Simulation summary

monoclinic Te<sub>3</sub>O<sub>8</sub> (C2) by DFT-HSE06 -> computed direct band gap 3.39 eV
tetragonal FeMnTeO<sub>6</sub> (P4<sub>2</sub>nm) by r2SCAN+U -> E<sub>f</sub> -1.6 eV per atom
monoclinic FeCoNa<sub>3</sub>O<sub>5</sub> (C2) by DFT-r2SCAN -> maximum on-site magnetic moment 2.72 Bohr magnetons, net magnetization 0.00 T, E(lowest non-FM order) − E(FM) -181 meV per magnetic atom
tetragonal RuTl<sub>2</sub>Cl<sub>6</sub> (I4/mmm) by r2SCAN+rVV10 -> maximum on-site magnetic moment 1.28 Bohr magnetons, net magnetization 0.00 T
cubic Fe<sub>2</sub>TaSc (Fm-3m) by r2SCAN+rVV10 -> volume 14 Å³/atom
LaCo2B2 (I4/mmm) by DFT-PBE -> modulus of rigidity 83 GPa, tensile modulus 206 GPa
hexagonal OsSc<sub>6</sub>Te<sub>2</sub> (P-62m) by DFT-r2SCAN -> crystallographic density D<sub>x</sub> 5.94 g/cm^3, energy relative to competing phases -12 meV/atom, cohesive energy (E<sub>coh</sub>) 4.88 eV per atom, DOS at E<sub>F</sub> 0.85 per eV per atom
hexagonal CuNdSi (P6<sub>3</sub>/mmc) by DFT-r2SCAN -> E<sub>f</sub> -0.7 eV per atom